Computed values

diamond cubic silicon, H_i–S_Si pair, charge 0, spin 1/2, about C3v symmetry, nucleus: Si with 4 Si at 2.35 to 2.36 Å, 5.88 Å from the atom with the most spin, mean of 3 alike by PBEsol on HSE06 geometries (remark: the cell is far too small for this state; the isotropic part lacks core polarization) -> ²⁹Si isotropic hf coupling (Axx + Ayy + Azz)/3 -19.4 MHz, ²⁹Si dipolar hyperfine coupling T (A∥ = a_iso + 2T) -0.34 MHz
4H-SiC in P63mc, S on C's site next to interstitial F, 4H polytype, charge 0, spin 1/2, on the hexagonal site of C, about Cs symmetry, nucleus: Si with 4 C at 1.88 to 1.89 Å, 2.73 Å from the atom with the most spin by HSE06 (remark: probably depends on the cell's size; the isotropic part lacks core polarization) -> ²⁹Si isotropic hf coupling (Axx + Ayy + Azz)/3 4.96 MHz, ²⁹Si dipolar hyperfine coupling T (A∥ = a_iso + 2T) -2.14 MHz